Computed values

PSU (No. 139); MACE-MPA-0 (machine-learned potential); modulus of rigidity (Hill average): 70.38 GPa; Hill-averaged Young's modulus: 176.4 GPa; elastic stiffness constant C$_{11}$: 222.7 GPa; elastic stiffness constant C$_{12}$: 85.55 GPa; elastic stiffness constant C$_{13}$: 63.47 GPa; elastic stiffness constant C$_{33}$: 204.1 GPa
Al$_{3}$Co$_{4}$Ge (No. 47); PET-OMat-S (machine-learned potential); modulus of rigidity (Hill average): 67.23 GPa; Hill-averaged Young's modulus: 178.2 GPa; Poisson's ratio (Voigt–Reuss–Hill average): 0.325; isotropic aggregate V$_{P}$: 6.143 km s⁻¹; polycrystalline transverse sound velocity: 3.125 km s⁻¹; Debye temperature from elastic wave velocities: 458.8 K
AlNbNi$_{2}$ (No. 123); PET-OMat-S (machine-learned potential); modulus of rigidity (Hill average): 81.23 GPa; Hill-averaged Young's modulus: 210.7 GPa; elastic stiffness constant C$_{11}$: 251.3 GPa; elastic stiffness constant C$_{12}$: 133.5 GPa; elastic stiffness constant C$_{13}$: 136.5 GPa; elastic stiffness constant C$_{33}$: 240.9 GPa
Cd$_{2}$CuScTe$_{4}$ (No. 121), lattice parameters set to CuCd$_{2}$GaTe$_{4}$ values; r2SCAN; modulus of rigidity (Hill average): 10.55 GPa; Hill-averaged Young's modulus: 29.78 GPa; elastic stiffness constant C$_{11}$: 64.87 GPa; elastic stiffness constant C$_{12}$: 52.17 GPa; elastic stiffness constant C$_{13}$: 51.25 GPa
BaLa$_{3}$Te$_{4}$ (No. 65); PET-MAD-S 1.6 (machine-learned potential); modulus of rigidity (Hill average): 17.30 GPa; Hill-averaged Young's modulus: 46.34 GPa; Poisson's ratio (Voigt–Reuss–Hill average): 0.339; isotropic aggregate V$_{P}$: 3.390 km s⁻¹; polycrystalline transverse sound velocity: 1.673 km s⁻¹; Debye temperature from elastic wave velocities: 169.8 K
Se$_{2}$Zr (No. 166), lattice parameters set to SnSe$_{2}$ values; LDA; modulus of rigidity (Hill average): 18.28 GPa; Hill-averaged Young's modulus: 46.68 GPa; elastic stiffness constant C$_{11}$: 101.9 GPa; elastic stiffness constant C$_{12}$: 18.82 GPa; elastic stiffness constant C$_{13}$: 14.18 GPa
Ba2Au4InSi3 (P-4m2); PET-OMat-S (machine-learned potential); modulus of rigidity (Hill average): 21.84 GPa; Hill-averaged Young's modulus: 59.48 GPa; elastic stiffness constant C$_{11}$: 88.85 GPa; elastic stiffness constant C$_{12}$: 51.91 GPa; elastic stiffness constant C$_{13}$: 68.73 GPa; elastic stiffness constant C$_{33}$: 99.41 GPa
ScAl3N4 (R3m), on the lattice of GaAl3N4; PET-OMat-S (machine-learned potential); modulus of rigidity (Hill average): 77.23 GPa; Hill-averaged Young's modulus: 206.9 GPa; elastic stiffness constant C$_{11}$: 360.0 GPa; elastic stiffness constant C$_{12}$: 149.3 GPa; elastic stiffness constant C$_{13}$: 121.0 GPa; elastic stiffness constant C$_{33}$: 436.9 GPa
GeMgTe$_{2}$ (No. 123); vdW-DF-cx; modulus of rigidity (Hill average): 33.79 GPa; Hill-averaged Young's modulus: 82.95 GPa; elastic stiffness constant C$_{11}$: 104.0 GPa; elastic stiffness constant C$_{12}$: 49.59 GPa; elastic stiffness constant C$_{13}$: 7.04 GPa; elastic stiffness constant C$_{33}$: 122.9 GPa
CdF$_{6}$K$_{2}$Zn (No. 225), lattice parameters set to Rb$_{2}$CdZnF$_{6}$ values; PET-MAD-S 1.6 (machine-learned potential); modulus of rigidity (Hill average): 25.96 GPa; Hill-averaged Young's modulus: 68.48 GPa; elastic stiffness constant C$_{11}$: 115.6 GPa; elastic stiffness constant C$_{12}$: 36.81 GPa; elastic stiffness constant C$_{44}$: 19.51 GPa; Poisson's ratio (Voigt–Reuss–Hill average): 0.319
Mg$_{2}$S$_{3}$SeZn$_{2}$ (No. 35); PBEsol; modulus of rigidity (Hill average): 23.05 GPa; Hill-averaged Young's modulus: 61.78 GPa; Poisson's ratio (Voigt–Reuss–Hill average): 0.340; isotropic aggregate V$_{P}$: 5.293 km s⁻¹; polycrystalline transverse sound velocity: 2.604 km s⁻¹
Pt2Ag3 (I4/mmm); EAM (force field); modulus of rigidity (Hill average): 47.33 GPa; Hill-averaged Young's modulus: 128.4 GPa; elastic stiffness constant C$_{11}$: 273.4 GPa; elastic stiffness constant C$_{12}$: 103.2 GPa; elastic stiffness constant C$_{13}$: 125.1 GPa; elastic stiffness constant C$_{33}$: 150.2 GPa